Simulation summary

Calculations on LiYNiSi (F-43m) with MACE-MPA-0 (machine-learned potential) yield a bulk modulus of 103 GPa.

Calculations on PTaO₄ (Cm) with hybrid DFT (HSE06) yield a calculated smallest direct gap of 3.520 eV.

With MACE-MPA-0 (machine-learned potential), we obtain for Mg2ZnCd2O5 (Imm2) a formation energy of -1.86 eV/atom.

Calculations on LaLuCu₂O₂Se₂ (P4mm) (uniaxially strained by -2.4% along [100]) with TASK yield a calculated smallest direct gap of 2.181 eV.

Calculations on ordered Mg₀.₂Zn₀.₈O (C2/m) with DFT-PBEsol yield a formation energy of -1.64 eV/atom.

Calculations on D022 VNi₃ (I4/mmm) with hybrid DFT (HSE06) yield a lowest optical phonon at the zone centre (negative if imaginary) of 200.4 cm⁻¹.

With DFT (r2SCAN), we obtain for In4NAs3 (Amm2) (-1.5% biaxial strain in the (001) plane) a density of states within about 0.2 eV of the Fermi level of 0.120 states/eV per atom, an energy relative to the unstrained cell of 2.709 meV/atom and a mean in-plane stress, positive in tension of -1.190 GPa.

Measurements on KHF2 (I4/mcm) find a formation enthalpy of -2.406 eV/atom (298 K). Calculations on KHF₂ (potassium hydrogen fluoride) (R-3m) with SevenNet-0 (machine-learned potential) yield a formation energy of -2.29 eV/atom.

With N12, we obtain for RhSn2 (Fm-3m) (+2% biaxial strain in the (001) plane, other dimensions held) a lowest optical phonon at the zone centre (negative if imaginary) of 131.2 cm⁻¹.

With PBEsol on HSE06 bands+SOC, we obtain for ordered Mg₀.₅Zn₀.₅Te (R3m) (under biaxial strain of -0.75% in the (0001) plane) an electron mobility at 300 K (mean over directions) of 703.1 cm²/(V s), an electron mobility at 300 K (in the strained plane, on average) of 758.7 cm²/(V s), an electron mobility at 300 K (normal to the strained plane) of 591.8 cm²/(V s), a hole mobility at 300 K (mean over directions) of 91.64 cm²/(V s), a hole mobility at 300 K (in the strained plane, on average) of 118.6 cm²/(V s) and a hole mobility at 300 K (normal to the strained plane) of 37.80 cm²/(V s).

Calculations on InAl₄P₄Sb (R3m) (uniaxially strained by +1.5% along [11-20]) with optB88-vdW yield a calculated smallest direct gap of 0.639 eV.

With rev-vdW-DF2, we obtain for Ca₂AgAl₇ (P-4m2) (cell parameters taken from La₂AgAl₇) a calculated band gap of 0.00 eV.

With AFQMC, we obtain for CsKNa2C4 (Pmm2) a cohesive energy of 4.141 eV/atom.

Calculations on TaW₂Mo₂ (I4/mmm) with DFT-PBEsol (remark: without LO-TO splitting) yield a highest zone-center phonon frequency of 252 cm-1.

Calculations on IrRhP₂S₂ (P2₁) with MACE-MPA-0 (machine-learned potential) yield a volume of 15.7 Å³/atom.

With MACE-MPA-0 (machine-learned potential), we obtain for Co₄Al₃Sn (P4/mmm) (cell parameters taken from Co₄Al₃Ge) a lowest optical phonon at the zone centre (negative if imaginary) of 111.1 cm⁻¹.

Calculations on NbAu₃ (P4/nmm) (cell parameters taken from VAu₃) with hybrid DFT (HSE06) yield a density of states within about 0.2 eV of the Fermi level of 0.456 states/eV per atom.

With hybrid DFT (HSE06), we obtain for CuGa₃As₂Se₂ (P-4m2) (cell parameters taken from CuAl₃As₂Se₂) a calculated smallest direct gap of 1.035 eV.

With r2SCAN0, we obtain for Cd₄HgSe₂Te₃ (Imm2) a volume of 32.1 Å³/atom.

Calculations on SnVAsO₆ (P312) with DFT-PBEsol (remark: not the ground state) yield a volume of 10.6 Å³/atom.

Calculations on InGa2AlN2As2 (Pm) with DFT (LDA) yield a density of states within about 0.2 eV of the Fermi level of 0.171 states/eV per atom.

With GW (G0W0@r2SCAN), we obtain for BaSrSb2O4Cl2 (Amm2) a calculated band gap of 4.68 eV.

With TASK, we obtain for CaLaAsSe (R3m) a hole mass (harmonic mean over directions) of 0.780 m_e.

Calculations on Fe₅CoTe₆ (R-3) with hybrid DFT (HSE06) yield a net magnetic moment of 1.43 μB/atom.

With SevenNet-0 (machine-learned potential), we obtain for Lu₂Si₂O₇ (lutetium pyrosilicate) (P2₁/c) (remark: without LO-TO splitting) a highest zone-center phonon frequency of 1125 cm-1.

With optB86b-vdW, we obtain for Cu₂PbGe₃As₆ (P1) (remark: doubtful: it includes the strain energy of another functional's geometry) an energy of mixing from CuGe2As3 and CuPb2As3 in the Cc structure of 9.843 meV/atom.

Calculations on Zr₂Ru₃IrSi₃ (Amm2) with HSE12 yield a calculated band gap of 0.00 eV.

With WC, we obtain for ordered InTe₀.₅S₂.₅ (P1) a formation energy of -0.29 eV/atom.

With MACE-MPA-0+D3(BJ) (machine-learned potential), we obtain for Y₄AlGa₃O₁₂ (P-1) a formation energy of -3.11 eV/atom.

Calculations on IrRh₃ (Pmmm) with DFT (r2SCAN) yield a volume of 13.8 Å³/atom.

Calculations on Al₄NP₂As (P-4m2) with BEEF-vdW (remark: without LO-TO splitting) yield a highest zone-center phonon frequency of 508 cm-1.

Calculations on graphite (C) (P63/mmc) (+2.4% shear strain between [11-20] and [0001]) with rVV10 yield an energy relative to the unstrained cell of 0.072 meV/atom and a shear stress of 0.111 GPa.